First-principles data

HSE06 gives CsHgBiF6 (P312) a calculated widest gap near the Fermi level of 4.929 eV and a calculated gap between filled and empty levels of 4.929 eV.
HSE06 gives the neutral Se_Pb defect (site 4 of 4) in Pb7S4Se3 (C2/m) (periodic cell with 42 atoms) a calculated widest gap near the Fermi level of 0.942 eV and a calculated gap between filled and empty levels of 0.942 eV.
HSE06+D3(BJ) predicts that the neutral Se_Te defect (site 4 of 4) in ordered In0.375Ga0.625Te0.5Se0.5 (Pm) (periodic cell with 32 atoms) has a calculated widest gap near the Fermi level of 1.194 eV and a calculated gap between filled and empty levels of 1.194 eV.
HSE06 predicts that Te substituting for Cl in Li2ClBr (I-42d) (1 in 8) has a calculated widest gap near the Fermi level of 3.609 eV, a calculated gap between filled and empty levels of 0.000 eV, a net spin moment of the cell of 1 μB and a largest spin moment on one atom of 0.583 μB.
HSE06 predicts that the P_Se defect (next to 2 Mg and 2 Zn) in Mg3Zn3S4Se2 (Cm) (substitution level 1/6) has a calculated widest gap near the Fermi level of 1.612 eV, a calculated gap between filled and empty levels of 1.337 eV, a net spin moment of the cell of 1 μB and a largest spin moment on one atom of 0.433 μB.
r2SCAN50 predicts that tribarium tungstate (Ba3WO6) (P21/c) has a calculated widest gap near the Fermi level of 7.436 eV and a calculated gap between filled and empty levels of 7.436 eV.
r2SCAN gives the Ge_As defect in Ca3AsClBr2 (P4/mmm) (substitution level 1/4) (remark: doubtful) a calculated widest gap near the Fermi level of 1.401 eV and a calculated gap between filled and empty levels of 0.000 eV.
SCAN+rVV10 predicts that the neutral Ge_i defect in Ba9Ge4O (C2/m) (periodic cell with 28 atoms) has a calculated widest gap near the Fermi level of 0.242 eV and a calculated gap between filled and empty levels of 0.000 eV.